| compound | case | theory | remark | log10 of the net rate per site in s⁻¹, ignoring competing reactions (150 °C) | log10 of the net rate per site in s⁻¹, ignoring competing reactions (250 °C) | log10 of the net rate per site in s⁻¹, ignoring competing reactions (350 °C) |
|---|---|---|---|---|---|---|
| bare (111) face of copper | reaction SiH3(NSi2H6) → SiH3* + NSi2H6* at a full inhibitor layer of aniline (bound by aniline → C6H6N* + ½ H2; 5.4 per nm²), less one molecule per cell,, surface cell area 1.48 nm², p = 10 Pa | transition-state theory on r2SCAN+rVV10 | not checked against measurements; includes a rearrangement of the surface; other bonds change too; the inhibitors move aside, over an unknown barrier; the product can fall back, so it assumes a further step that takes 1 s; with estimated vibrations | -13.5 | -13.9 | -14.0 |